First-principles data

Mg6Si2N (Fm-3m) / BLYP (remark: doubtful: it includes the strain energy of another functional's geometry) / formation energy per atom: -0.27 eV/atom